{"compound": "hexagonal Zr2Te", "space_group": "P6_3/mmc, hexagonal", "system": "constrained to the Zr2Se lattice", "method": "PET-OMat-S (machine-learned potential)", "lowest Γ-point phonon frequency excluding acoustic modes (imaginary reported as negative) [1/cm]": 74.82}
{"compound": "monoclinic Li2LaAlTe4", "space_group": "P2/m, monoclinic", "method": "HISS", "calculated Eg [eV]": 0.92}
{"compound": "hexagonal Sc2SbS", "space_group": "P-6m2, hexagonal", "method": "r²SCAN", "average DOS within approximately ±0.2 eV of the Fermi level [states/eV per atom]": 0.470, "average Fermi velocity [10⁵ m/s]": 4.120, "isotropically averaged Drude plasma energy [eV]": 3.219, "basal-plane Drude plasma energy ħω_p [eV]": 3.355, "c-axis Drude plasma frequency [eV]": 2.930, "(ρλ)_avg over directions [10⁻¹⁶ Ω m²]": 20.97}
{"compound": "InAl2As3", "space_group": "Imm2", "system": "-2.4% biaxial strain in the (001) plane", "method": "GFN1-xTB (tight binding)", "lowest Γ-point phonon frequency excluding acoustic modes (imaginary reported as negative) [1/cm]": -31.36}
{"compound": "cubic ZrCu2Hg", "space_group": "Fm-3m, cubic", "system": "constrained to the ZrCu2Zn lattice", "method": "PBEsol+SOC", "lowest Γ-point phonon frequency excluding acoustic modes (imaginary reported as negative) [1/cm]": 158.0}
{"compound": "trigonal ordered CuS0.25Se0.25Te0.5", "space_group": "P3m1, trigonal", "method": "HSE06", "average DOS within approximately ±0.2 eV of the Fermi level [states/eV per atom]": 0.548}
{"compound": "monoclinic Zn2As2O7 (zinc pyroarsenate)", "space_group": "C2/m, monoclinic", "method": "PET-OMat-S (machine-learned potential)", "lowest Γ-point phonon frequency excluding acoustic modes (imaginary reported as negative) [1/cm]": -77.81}
{"compound": "tetragonal CaYTiPt2", "space_group": "I-4m2, tetragonal", "method": "r²SCAN", "E_form [eV per atom]": -0.84}
{"compound": "tetragonal AgCu2Cl4", "space_group": "I-4, tetragonal", "method": "GFN1-xTB (tight binding)", "remark": "without LO-TO splitting", "highest-frequency Γ mode without LO–TO splitting [1/cm]": 272}
{"compound": "LuInS2", "space_group": "P63/mmc", "method": "LDA", "remark": "doubtful: it includes the strain energy of another functional's geometry", "E_form [eV per atom]": -1.44}
{"compound": "trigonal ordered In0.5Al0.5N", "space_group": "P3m1, trigonal", "system": "ε_[1-100] = +1.6%, uniaxial", "experimental value": "In0.5Al0.5N (alloy, wurtzite, P63mc): optical gap 2.56 eV (film, sputtered on sapphire, degenerate n-type 10^20-10^21 cm-3, Burstein-Moss shifted)", "method": "DD-r²SCANH", "calculated minimum direct band gap [eV]": 2.363}
{"compound": "tetragonal Cs2KZrOBr5", "space_group": "I4mm, tetragonal", "method": "PBEsol", "remark": "doubtful", "hole conductivity effective mass (directional harmonic mean) [mₑ]": 1.230}
{"compound": "tetragonal ordered CuIn0.5Ga0.5Se2", "space_group": "I-42m, tetragonal", "method": "optB88-vdW", "remark": "without LO-TO splitting", "highest-frequency Γ mode without LO–TO splitting [1/cm]": 255}
{"compound": "hexagonal AgTlTe", "space_group": "P-6m2, hexagonal", "method": "PBEsol", "ΘD (elastic) [K]": 129.5}
{"compound": "KCdSbBrF5", "space_group": "P1", "method": "HSE06", "mean atomic volume [Å³ per atom]": 23.3}
{"compound": "Zn3In", "space_group": "I4/mmm", "method": "SOGGA", "mean atomic volume [Å³ per atom]": 16.6}
{"compound": "monoclinic KAgBiCl6", "space_group": "C2, monoclinic", "method": "WC", "remark": "doubtful: the average over energy may be far from the value at the Fermi level itself, and can even change the other way", "average DOS within approximately ±0.2 eV of the Fermi level [states/eV per atom]": 0.603}
{"compound": "LuScCCl2", "space_group": "P2/m", "method": "r²SCAN+D3(BJ)", "mass density [g/cm³]": 5.294, "average nearest-neighbor distance ⟨dNN⟩ [angstrom]": 2.476, "unit-cell parameter a [angstrom]": 6.066, "unit-cell parameter b [angstrom]": 3.505, "cell length c [angstrom]": 9.160, "∠(a, c) of the conventional cell [degrees]": 102.7}
{"compound": "cubic LiTl2AlCl6", "space_group": "Fm-3m, cubic", "method": "LDA (VWN)", "remark": "doubtful", "CBM effective mass [mₑ]": 0.41}
{"compound": "orthorhombic Sc2AlN3", "space_group": "Immm, orthorhombic", "system": "ε_[001] = -1.5%, uniaxial", "method": "PBEsol", "calculated minimum direct band gap [eV]": 1.528}
{"compound": "NaCl-type barium monoxide", "system": "+2.4% (001) biaxial strain", "method": "SevenNet-l3i5 (machine-learned potential)", "strain energy [meV/atom]": 9.068, "direction-averaged in-plane stress σip (positive for tension) [GPa]": 2.583}
{"compound": "rhombohedral NaSbSe2", "space_group": "R3m, rhombohedral", "method": "r²SCAN-L", "mean atomic volume [Å³ per atom]": 26.2}
{"compound": "cubic RaHfO3", "space_group": "Pm-3m, cubic", "method": "r²SCAN", "E_form [eV per atom]": -3.57}
{"compound": "orthorhombic Mg3STe2", "space_group": "Imm2, orthorhombic", "method": "PET-MAD-S 1.6 (machine-learned potential)", "lowest Γ-point phonon frequency excluding acoustic modes (imaginary reported as negative) [1/cm]": 53.53}
{"compound": "trigonal V6Sn2O", "space_group": "P-3m1, trigonal", "method": "MACE-MPA-0 (machine-learned potential)", "remark": "doubtful: it relaxed to a cell whose proportions differ from the given one's by over 8%", "mean atomic volume [Å³ per atom]": 15.5}
{"compound": "hexagonal NaSrP", "space_group": "P-62m, hexagonal", "system": "constrained to the NaBaP lattice", "method": "r²SCAN", "hole conductivity effective mass (directional harmonic mean) [mₑ]": 0.371}
{"compound": "trigonal HfW2SiC4", "space_group": "P3m1, trigonal", "method": "HSE12", "remark": "without LO-TO splitting", "highest-frequency Γ mode without LO–TO splitting [1/cm]": 799}
{"compound": "chalcopyrite lithium selenogallate", "method": "r²SCAN", "CBM effective mass [mₑ]": 0.28}
{"compound": "rhombohedral SnZnS2", "space_group": "R3m, rhombohedral", "method": "EV93", "average ε∞": 6.549, "directionally averaged long-wavelength refractive index": 2.559}
{"compound": "rock-salt ZnTe", "space_group": "Fm-3m", "method": "LDA", "average DOS within approximately ±0.2 eV of the Fermi level [states/eV per atom]": 0.497, "average Fermi velocity [10⁵ m/s]": 6.956}
{"compound": "trigonal ordered Sn1.5Si1.5Pb", "space_group": "P3m1, trigonal", "system": "+1% (10-10) biaxial strain, out-of-plane dimension fixed", "method": "PBEsol", "calculated Eg [eV]": 0.00}
{"compound": "orthorhombic Cd5ZnS4Se2", "space_group": "Pmm2, orthorhombic", "method": "r²SCAN", "E_form [eV per atom]": -0.81}